According to r2SCAN+rVV10, a single Cu adatom on Cu(111) with Zn in a quarter of its top layer (remark: the added element's arrangement is assumed) has a nearest Cu neighbor distance in the transition-state geometry of the most favorable hop of 2.27 Å, an adatom height at the transition state of the easiest hop, relative to the clean surface's outermost atom of 1.70 Å, a QTAIM (Bader) charge at the saddle point of the lowest-barrier hop of 0.01 e and an absolute Hirshfeld spin moment of the adatom at the saddle point of the easiest hop of 0.00 Bohr magnetons. According to DFT-LDA, tetragonal P42/nmc Hf₀.₅Zr₀.₅O₂ with Sc and W substituting 6.25% and 3.12% of the cations, respectively (unstressed, disorder represented by a single Zr₁₅Hf₁₄Sc₂WO₆₄ quasirandom cell) (remark: the same calculation in r2SCAN+rVV10 missed its lab check) has a tr(ε^S)/3 (static, relative) of 46.5, a minimum principal static dielectric constant (clamped, constant strain) of 20.4, an intermediate principal static κ at fixed strain of 55.1 and a largest principal static dielectric constant at fixed strain of 63.9. At the r2SCAN meta-GGA level, a Ga atom (bonded to 4 O; to 5 O without the defect; 2.69 Å from the defect) at interstitial H (charge -1; as a hydroxyl; nearest metals Ga at 2.4 Å, Ga at 2.7 Å, In at 2.7 Å, Ga at 2.9 Å and Ga at 3.6 Å) in non-crystalline In-Ga oxide of metal composition In:Ga = 1:5 (remark: such values missed their lab check; a learned potential made the glass; metals trap two of the electrons, and in HSE06 such forms are almost never as stable as charge +1; includes a lasting rearrangement of the glass) shows a ⁷¹Ga QCC (C_Q) of -23.2 MHz and a η_Q of 0.61. At the optB88-vdW//rev-vdW-DF2 level, AlCl overlayer on Co(0001) (0.85 nm² of surface per periodic cell) (remark: not checked against measurements; a forced packing, past saturation; the program warned about an electronic state) shows a ΔE_ads per adsorbate (mean, 11.8 nm^-2, negative = exothermic) of -2.11 eV.